When the (100) surface plane of MgPt₂Ti₂ in #127 (7.5 Å slab) is calculated with HSE12s, the density of states within about 0.2 eV of the Fermi energy is 0.626 states/eV per atom.